DFT results

Task: estimate the r2SCAN ΔSCF on r2SCAN+rVV10 geometries result for an I atom (bonded to Ti of the surface) of the adsorbed product of the step SiH2I2 → SiH2I* + I* on clean TiN(100) surface (coverage 0.86 × 10¹⁴ cm⁻²) (remark: its lab check passed, but had no case like this; the program warned about the relaxation's electronic state; the product may have lower forms).
Answer: core-level I 3d5/2 binding energy (from the Fermi level, calibrated to one measured line) 619.01 eV